Simulation summary

Within r2SCAN+rVV10, Ba₄AsOTe (Cmcm) is found to have an absolute value of eQV_zz/h at the oxygen nucleus of 2.10 MHz, a highest O NQR frequency of 0.628 MHz, an electric field gradient (EFG) Vzz at tellurium nuclei of 5.01 ×10²¹ V/m² and an asymmetry parameter η of the Te EFG tensor of 0.35.
Cr(NH₃)₄ICl₂ (C2/m) was studied in r2SCAN+U+rVV10, where its pressure coefficient of the band gap dE_g/dP equals 60.4 meV/GPa, its calculated volume deformation potential of the band gap aV equals -1.04 eV, its calculated direct-gap volume deformation potential aV equals -1.18 eV, its logarithmic volume derivative of the magnetic moment equals 0.03 and its bulk modulus B equals 17.2 GPa.
Within DFT-r2SCAN, K3Lu(BO3)2 (Pnnm) is found to have a B 2p PDOS per atom integrated over occupied states of 1.1, a centroid of the occupied B 2p PDOS (E_VBM = 0) of -4.26 eV, an O 2p PDOS per atom integrated over occupied states of 5.0 and a centroid of the occupied O 2p PDOS (E_VBM = 0) of -2.59 eV.
kappa-phase Hf₉Mo₄Si was studied in DFT-r2SCAN, where its DOS(EF) equals 0.60 per eV per atom.
Within DFT-r2SCAN, Ta₉W (P2₁/m) is found to have a formation energy per atom of -0.02 eV atom⁻¹.
TlCO₃ (R3̄) was studied in DFT-r2SCAN, where its energy above the convex hull equals 0.0 meV/atom, its cohesive energy equals 4.86 eV atom⁻¹, its density equals 5.99 g cm⁻³ and its formation energy per atom including spin-orbit coupling equals -1.185 eV atom⁻¹.
Within r2SCAN+rVV10 shifted to the HSE06 gap, C9H9NO2 (P-1) is found to have an index of refraction at 35° to the a-axis for a wavelength of 589 nm of 1.54, a n (λ = 589 nm, E at 33° to c) of 1.93 and a real part of the refractive index at 589 nm with the electric field 55° off the b axis of 2.09.
K₂Ag₂PuSe₄ (C2/m) was studied in r2SCAN+rVV10, where its spacing between the uppermost valence band and the next one of like spin equals 0.01 eV.